Calculated properties

At the r²SCAN+rVV10 level, Ca2SnBi6 in C2/m shows a field gradient Vzz (Ca) of -0.48 ×10²¹ V/m², a field gradient's asymmetry (Ca) of 0.61, a quadrupole coupling size (Ca) of 0.473 MHz, a highest NQR line (Ca) of 0.097 MHz, a field gradient Vzz (Sn) of 16.9 ×10²¹ V/m² and a field gradient's asymmetry (Sn) of 0.94.